Relaxed structures from a DFT study of Ag substituting for Cu at the coincidence interface of Al-terminated θ-CuAl2(001) with TiN(001)

They can include metastable forms and reference structures, such as a clean host or a free molecule. Learned potentials proposed many of the starting structures, and made any amorphous part.

A periodic cell (AgAl48Cu23N32Ti32), relaxed in r2SCAN with the first 28 atoms held:
136
Lattice="6.0007 6.0007 0 -6.0007 6.0007 0 0 0 23.5933" pbc="T T T"
N 0.002 0.001 19.098
Ti 1.493 1.511 19.114
N -2.999 3.001 19.098
N 0.002 3.002 19.076
N 3.002 3.002 19.098
Ti -4.49 4.511 19.114
Ti -1.49 4.492 19.114
Ti 1.511 4.511 19.114
N -2.999 6.002 19.076
N 0.002 6.002 19.098
N 3.002 6.002 19.076
Ti -1.508 7.493 19.114
Ti 1.493 7.511 19.114
Ti 4.493 7.493 19.114
N 0.002 9.002 19.076
Ti -1.49 10.494 19.114
Cu 0.002 0.001 21.013
Cu -2.999 3.001 21.013
Cu 3.002 3.002 21.013
Cu 0.002 6.002 21.013
Al 0.997 2.007 22.212
Al -0.994 3.996 22.212
Al -3.994 5.007 22.212
Al 2.007 5.007 22.212
Al -2.004 6.997 22.212
Al 3.997 6.997 22.212
Al 0.997 8.007 22.212
Al -0.994 9.998 22.212
Al -0.954 2.043 1.007
Al 0.954 3.956 1.004
Al -2.045 5.045 1.006
Al 3.957 5.044 1.004
Al -3.956 6.962 1.005
Al 2.046 6.96 1.005
Al -0.954 8.043 1.006
Al 0.953 9.956 1.005
Cu 0 -0.001 2.206
Cu -3 3.001 2.213
Cu 3.001 3.001 2.207
Cu 0.001 5.999 2.207
Al 0.962 2.032 3.39
Al -0.962 3.965 3.395
Al -3.964 5.037 3.395
Al 2.035 5.036 3.393
Al -2.038 6.962 3.389
Al 3.96 6.961 3.391
Al 0.96 8.035 3.393
Al -0.964 9.969 3.392
Cu 2.998 2.997 4.598
Cu -0.002 6 4.603
Cu 5.998 6 4.603
Cu 2.997 8.998 4.61
Al -0.969 2.039 5.801
Al 0.943 3.953 5.794
Al -2.043 5.028 5.8
Al 3.951 5.046 5.793
Al -3.955 6.947 5.794
Al 2.039 6.965 5.8
Al -0.95 8.047 5.796
Al 0.962 9.961 5.799
Cu 2.997 2.998 6.992
Cu -0.004 6 7.019
Cu 5.996 5.999 7.019
Cu 2.997 8.999 7.035
Al 0.889 2.048 8.087
Al -0.963 3.953 8.144
Al -3.958 5.04 8.142
Al 2.042 5.102 8.09
Al -2.057 6.889 8.087
Al 3.944 6.952 8.139
Al 0.954 8.045 8.14
Al -0.899 9.951 8.092
Cu -0.01 5.997 9.53
Cu 5.991 5.998 9.529
Ag 2.991 2.994 9.575
Cu 2.99 8.996 9.561
Al -1.468 1.54 10.776
Al 1.41 4.523 10.805
Al -1.563 4.551 10.773
Al 4.508 4.586 10.803
Al -4.555 7.436 10.806
Al -1.432 7.469 10.806
Al 1.521 7.465 10.777
Al 1.443 10.454 10.775
N -1.509 4.5 12.749
N 4.492 7.503 12.75
N 1.492 10.501 12.749
N 1.492 1.499 12.756
N 1.492 4.501 12.754
N 4.493 4.5 12.754
N -1.509 7.502 12.754
N 1.494 7.5 12.751
Ti -0.021 3.003 12.853
Ti 2.994 3 12.857
Ti -3.01 5.99 12.852
Ti -0.008 5.999 12.873
Ti 2.993 6.012 12.853
Ti 5.993 5.999 12.873
Ti 0.003 9 12.853
Ti 2.994 9.002 12.859
Ti 1.497 1.502 14.88
N -0.005 3 14.9
N 2.995 3.001 14.9
Ti -1.507 4.5 14.882
Ti 1.497 4.498 14.879
Ti 4.492 4.498 14.879
N -3.006 6 14.899
N -0.004 6.001 14.906
N 2.995 6 14.9
N 5.996 6.001 14.905
Ti -1.508 7.503 14.879
Ti 1.496 7.501 14.883
Ti 4.494 7.502 14.882
N -0.005 9.001 14.9
N 2.995 9.001 14.902
Ti 1.495 10.501 14.882
N 1.497 1.503 17.041
Ti -3.002 3.001 17.009
Ti -0.001 3 17.007
Ti 2.999 3.001 17.007
N -4.5 4.503 17.041
N -1.5 4.5 17.041
N 1.501 4.503 17.041
N 4.501 4.5 17.041
Ti -3.001 5.999 17.007
Ti -0.002 6.001 17.009
Ti 3 6.001 17.006
Ti 5.999 6.001 17.009
N -1.503 7.5 17.041
N 1.497 7.504 17.041
N 4.497 7.5 17.041
Ti 0.001 9.001 17.007
Cu 0.001 0.002 23.411
Cu -3 3.003 23.415
Cu 3.001 3.003 23.41
Cu 0.001 6.002 23.412

A slab (AgAl48Cu23N32Ti32), relaxed in r2SCAN with the first 28 atoms held:
136
Lattice="6.0007 6.0007 0 -6.0007 6.0007 0 0 0 34.26" pbc="T T F"
N 0.001 3.001 12.831
N -2.999 6.002 12.831
N 3.002 6.001 12.831
N 0.001 9.002 12.831
N 0.001 0.001 12.852
Ti 1.492 1.51 12.868
N -2.999 3.001 12.852
N 3.002 3.001 12.852
Ti -4.491 4.51 12.868
Ti -1.49 4.492 12.868
Ti 1.51 4.51 12.868
N 0.001 6.001 12.852
Ti -1.508 7.493 12.868
Ti 1.492 7.511 12.868
Ti 4.493 7.492 12.868
Ti -1.49 10.493 12.868
Cu 0.001 0.001 14.768
Cu -2.999 3.001 14.768
Cu 3.002 3.001 14.768
Cu 0.001 6.001 14.768
Al 0.996 2.006 15.966
Al -0.994 3.996 15.966
Al -3.994 5.006 15.966
Al 2.007 5.006 15.966
Al -2.004 6.997 15.966
Al 3.997 6.996 15.966
Al 0.996 8.007 15.966
Al -0.994 9.997 15.966
N -1.498 1.501 6.492
N -4.498 4.501 6.492
N -1.498 4.501 6.493
N 1.503 4.501 6.492
N -4.498 7.501 6.494
N -1.498 7.501 6.492
N 1.503 7.501 6.493
N -1.497 10.502 6.494
Ti -2.998 3.001 6.655
Ti 0.003 3.001 6.654
Ti -5.998 6.001 6.656
Ti -2.998 6.001 6.654
Ti 0.003 6.001 6.655
Ti 3.003 6.001 6.654
Ti -2.998 9.001 6.656
Ti 0.003 9.001 6.654
N -2.998 3.001 8.643
N 0.002 3.001 8.63
N -5.998 6.001 8.643
N -2.998 6.001 8.63
N 0.002 6.001 8.643
N 3.003 6.001 8.63
N -2.998 9.002 8.643
N 0.002 9.002 8.63
Ti -1.498 1.5 8.662
Ti 1.502 1.502 8.662
Ti -4.498 4.501 8.662
Ti -1.498 4.5 8.662
Ti 1.503 4.502 8.662
Ti -1.498 7.501 8.662
Ti 1.502 7.502 8.662
Ti -1.498 10.501 8.662
Ti 0.001 3.001 10.745
Ti -2.999 6.001 10.745
Ti 3.002 6.001 10.745
Ti 0.002 9.002 10.745
Ti 0.002 0.001 10.751
N -1.5 1.499 10.803
N 1.5 1.502 10.803
Ti -2.999 3.001 10.753
N -4.497 4.503 10.803
N -1.497 4.5 10.802
N 1.504 4.503 10.803
Ti 0.002 6.001 10.753
N -1.5 7.5 10.803
N 1.5 7.503 10.802
Ti -2.999 9.002 10.751
N -1.497 10.5 10.803
Cu -2.999 3 17.164
Cu -5.999 6.001 17.172
Cu 0.002 6.001 17.174
Cu -2.999 9.001 17.184
Al -0.949 2.044 18.346
Al -2.044 5.046 18.344
Al 2.047 6.955 18.344
Al 0.952 9.957 18.345
Al 0.956 3.954 18.361
Al 3.956 5.042 18.36
Al -3.953 6.959 18.359
Al -0.952 8.047 18.362
Cu -2.999 2.999 19.548
Cu -5.999 6 19.57
Cu 0.002 6 19.569
Cu -2.999 9 19.593
Al -0.953 3.96 20.723
Al -3.959 5.043 20.72
Al 3.962 6.955 20.719
Al 0.956 8.038 20.723
Al 0.968 2.037 20.762
Al 2.04 5.033 20.762
Al -2.037 6.966 20.762
Al -0.965 9.962 20.762
Cu -2.999 2.999 21.913
Cu -5.999 5.999 21.956
Cu 0.002 5.999 21.956
Cu -2.999 8.999 22.001
Al -0.933 2.051 23.11
Al -2.052 5.065 23.108
Al 2.055 6.932 23.108
Al 0.936 9.947 23.11
Al 0.989 3.966 23.192
Al 3.972 5.009 23.194
Al -3.968 6.989 23.193
Al -0.986 8.032 23.192
Cu -2.999 2.998 24.26
Cu -5.999 5.999 24.353
Cu 0.002 5.999 24.351
Cu -2.999 8.999 24.463
Al -0.94 3.929 25.435
Al -3.928 5.055 25.434
Al 3.931 6.942 25.434
Al 0.943 8.068 25.435
Al 0.938 2.015 25.584
Al 2.022 5.065 25.58
Al -2.019 6.933 25.58
Al -0.934 9.982 25.584
Cu -2.999 2.998 26.644
Cu -5.999 5.999 26.822
Cu 0.002 5.999 26.818
Ag -2.999 9 27.191
Al -1.107 1.983 27.788
Al 0.665 3.875 27.793
Al -1.978 4.886 27.791
Al 3.876 5.34 27.797
Al -3.872 6.658 27.796
Al 1.982 7.112 27.791
Al -0.662 8.123 27.793
Al 1.11 10.014 27.787

A slab (AgAl48Cu23N32Ti32), relaxed in r2SCAN with the first 28 atoms held:
136
Lattice="6.0007 6.0007 0 -6.0007 6.0007 0 0 0 34.26" pbc="T T F"
N 0.001 3.001 12.831
N -2.999 6.002 12.831
N 3.002 6.001 12.831
N 0.001 9.002 12.831
N 0.001 0.001 12.852
Ti 1.492 1.51 12.868
N -2.999 3.001 12.852
N 3.002 3.001 12.852
Ti -4.491 4.51 12.868
Ti -1.49 4.492 12.868
Ti 1.51 4.51 12.868
N 0.001 6.001 12.852
Ti -1.508 7.493 12.868
Ti 1.492 7.511 12.868
Ti 4.493 7.492 12.868
Ti -1.49 10.493 12.868
Cu 0.001 0.001 14.768
Cu -2.999 3.001 14.768
Cu 3.002 3.001 14.768
Cu 0.001 6.001 14.768
Al 0.996 2.006 15.966
Al -0.994 3.996 15.966
Al -3.994 5.006 15.966
Al 2.007 5.006 15.966
Al -2.004 6.997 15.966
Al 3.997 6.996 15.966
Al 0.996 8.007 15.966
Al -0.994 9.997 15.966
Ag 2.969 2.99 3.84
N -1.498 1.5 6.496
N 1.488 1.489 6.535
Ti 3.001 3.001 6.509
N -4.501 4.502 6.497
N -1.497 4.503 6.497
N 1.488 4.514 6.534
N -1.486 7.49 6.533
N 1.5 7.5 6.497
N -1.486 10.513 6.533
Ti -2.999 3.001 6.648
Ti 0.004 3.002 6.64
Ti -2.999 6.005 6.639
Ti 3.001 5.998 6.639
Ti -0.002 9.001 6.641
Ti 0.001 0.001 6.659
Ti 0.001 6.001 6.659
N 0.001 0.001 8.643
N -2.999 3.001 8.638
N 0.001 3.001 8.625
N 3.001 3.001 8.627
N -2.999 6.003 8.625
N 0.001 6.002 8.641
N 3.001 6 8.625
N 0.001 9.001 8.625
Ti -1.498 1.498 8.658
Ti -4.5 4.505 8.658
Ti -1.499 4.502 8.657
Ti 1.528 4.477 8.66
Ti 4.477 4.478 8.659
Ti -4.475 7.525 8.659
Ti -1.526 7.526 8.659
Ti 1.502 7.5 8.657
Ti -2.999 3.001 10.748
Ti -0.004 3.002 10.743
Ti -2.998 5.997 10.744
Ti 3 6.006 10.744
Ti 0.006 9.001 10.743
Ti 0.001 0.001 10.754
N -1.5 1.499 10.801
N 1.498 1.502 10.804
Ti 3.002 3.001 10.771
N -4.498 4.503 10.802
N -1.497 4.499 10.802
N 1.502 4.504 10.804
Ti 0.001 6.001 10.755
N -1.499 7.499 10.804
N 1.5 7.503 10.802
N -1.496 10.501 10.803
Cu 0.002 0 17.174
Cu -2.999 3.001 17.179
Cu 3.002 3.001 17.169
Cu 0.001 6.001 17.174
Al 0.953 3.954 18.349
Al 3.956 5.046 18.346
Al -3.953 6.957 18.346
Al -0.95 8.048 18.349
Al -0.954 2.047 18.36
Al -2.045 5.042 18.359
Al 2.048 6.96 18.359
Al 0.956 9.955 18.36
Cu 0.001 0.001 19.567
Cu -2.999 3.001 19.584
Cu 3.002 3.001 19.558
Cu 0.001 6.001 19.568
Al 0.963 2.039 20.734
Al 2.04 5.038 20.732
Al -2.038 6.965 20.732
Al -0.96 9.963 20.734
Al -0.962 3.962 20.754
Al -3.96 5.036 20.753
Al 3.962 6.966 20.753
Al 0.965 8.041 20.754
Cu 0.001 0.001 21.949
Cu 3.002 3.001 21.938
Cu -2.999 3.001 21.991
Cu 0.001 6.001 21.951
Al 0.957 3.953 23.133
Al 3.952 5.046 23.132
Al -3.95 6.957 23.132
Al -0.955 8.05 23.133
Al -0.967 2.044 23.171
Al -2.041 5.031 23.171
Al 2.043 6.972 23.171
Al 0.969 9.959 23.171
Cu 0.001 0.001 24.34
Cu 0.001 6.001 24.342
Cu -2.999 3.001 24.424
Cu 3.002 3.001 24.362
Al 0.938 2.081 25.413
Al 2.084 5.064 25.409
Al -2.082 6.939 25.409
Al -0.936 9.922 25.413
Al -0.962 3.994 25.565
Al -3.989 5.04 25.558
Al 3.992 6.963 25.558
Al 0.964 8.009 25.565
Cu 0.001 0.001 26.824
Cu 0.001 6.002 26.828
Cu -2.999 3.001 26.949
Al -0.745 2.177 27.73
Al 1.219 3.953 27.705
Al 3.959 4.775 27.711
Al -2.182 5.263 27.73
Al 2.184 6.74 27.73
Al -3.957 7.228 27.712
Al -1.217 8.05 27.705
Al 0.747 9.826 27.73

A slab (AgAl48Cu23N32Ti32), relaxed in r2SCAN with the first 28 atoms held:
136
Lattice="6.0007 6.0007 0 -6.0007 6.0007 0 0 0 34.26" pbc="T T F"
N 0.001 3.001 12.831
N -2.999 6.002 12.831
N 3.002 6.001 12.831
N 0.001 9.002 12.831
N 0.001 0.001 12.852
Ti 1.492 1.51 12.868
N -2.999 3.001 12.852
N 3.002 3.001 12.852
Ti -4.491 4.51 12.868
Ti -1.49 4.492 12.868
Ti 1.51 4.51 12.868
N 0.001 6.001 12.852
Ti -1.508 7.493 12.868
Ti 1.492 7.511 12.868
Ti 4.493 7.492 12.868
Ti -1.49 10.493 12.868
Cu 0.001 0.001 14.768
Cu -2.999 3.001 14.768
Cu 3.002 3.001 14.768
Cu 0.001 6.001 14.768
Al 0.996 2.006 15.966
Al -0.994 3.996 15.966
Al -3.994 5.006 15.966
Al 2.007 5.006 15.966
Al -2.004 6.997 15.966
Al 3.997 6.996 15.966
Al 0.996 8.007 15.966
Al -0.994 9.997 15.966
Ag 2.999 4.484 4.075
N -1.495 1.498 6.496
N 1.498 1.503 6.499
N -4.495 4.501 6.499
N -1.503 4.501 6.5
N -1.495 7.504 6.497
N 1.497 7.499 6.495
Ti 3.003 3.013 6.559
N 1.455 4.502 6.577
Ti -3 6.007 6.645
Ti 3.001 5.988 6.563
Ti 3.002 8.995 6.646
N -1.453 10.502 6.576
Ti -0.003 3 6.654
Ti -5.996 6.003 6.656
Ti -0.004 6.004 6.655
Ti 0.007 9 6.654
N -0.002 2.999 8.631
N 3.002 3.004 8.62
N -5.997 6.002 8.643
N -2.999 6.005 8.626
N -0.001 6.003 8.642
N 3.001 5.997 8.61
N 0.004 9 8.63
N 3.001 8.998 8.637
Ti 1.518 1.519 8.659
Ti -4.496 4.503 8.661
Ti -1.502 4.5 8.661
Ti 1.528 4.499 8.658
Ti 4.476 4.5 8.658
Ti -1.517 7.519 8.659
Ti 1.518 7.484 8.657
Ti 4.486 7.483 8.657
Ti -2.999 3.004 10.748
Ti -0.003 3 10.745
Ti -2.998 5.998 10.741
Ti 0.006 8.999 10.745
N 1.499 1.503 10.801
N -4.497 4.503 10.802
N -1.497 4.499 10.802
N 1.501 4.503 10.806
Ti -5.995 6.002 10.754
Ti -0.003 6.004 10.754
Ti 3 6.005 10.752
N -1.5 7.5 10.802
N 1.499 7.503 10.802
N 4.501 7.499 10.802
Ti -2.998 8.998 10.763
N -1.494 10.5 10.805
Cu -2.999 3 17.179
Cu -5.999 6.001 17.174
Cu 0.001 6.001 17.174
Cu -2.999 9.001 17.17
Al 0.953 3.954 18.349
Al 3.956 5.045 18.347
Al -3.954 6.955 18.346
Al -0.95 8.047 18.349
Al -0.953 2.046 18.36
Al -2.045 5.041 18.36
Al 2.048 6.96 18.359
Al 0.957 9.955 18.36
Cu -2.999 2.999 19.584
Cu -5.999 6 19.567
Cu 0.002 6 19.568
Cu -2.999 9 19.558
Al 0.962 2.038 20.733
Al 2.04 5.036 20.732
Al -2.038 6.962 20.731
Al -0.96 9.961 20.734
Al -0.963 3.96 20.754
Al -3.96 5.034 20.753
Al 3.962 6.965 20.752
Al 0.965 8.039 20.754
Cu -6 5.999 21.949
Cu -2.999 8.999 21.938
Cu -2.999 2.999 21.992
Cu 0.001 5.999 21.951
Al 0.957 3.95 23.132
Al 3.952 5.043 23.132
Al -3.95 6.954 23.131
Al -0.955 8.048 23.133
Al -0.967 2.042 23.171
Al -2.041 5.029 23.171
Al 2.043 6.969 23.171
Al 0.969 9.956 23.171
Cu -6 5.999 24.34
Cu 0.001 5.999 24.342
Cu -2.999 2.998 24.424
Cu -2.999 8.999 24.362
Al 0.939 2.078 25.412
Al 2.085 5.061 25.409
Al -2.082 6.937 25.41
Al -0.936 9.92 25.413
Al -0.961 3.991 25.565
Al -3.989 5.037 25.558
Al 3.992 6.96 25.558
Al 0.964 8.006 25.566
Cu -5.999 5.999 26.824
Cu 0.002 5.998 26.828
Cu -2.999 2.998 26.949
Al -0.744 2.174 27.729
Al 1.22 3.95 27.704
Al 3.961 4.772 27.713
Al -2.182 5.26 27.729
Al 2.185 6.737 27.73
Al -3.956 7.226 27.71
Al -1.215 8.047 27.705
Al 0.748 9.824 27.73
